Calculated properties

HSE06 ΔSCF on r²SCAN geometries predicts that an O atom (neighbours Ga at 1.83 Å (which has 4 O), Ga at 1.84 Å (4 O), In at 2.17 Å (5 O)) in amorphous InGaZnO4 (cooled at 270 K/ps) (defect-free, quenched sample 6) (remark: not checked against measurements; a learned potential made the glass) has an O 1s BE shift vs. mean O BE of the defect-free film of 0.49 eV.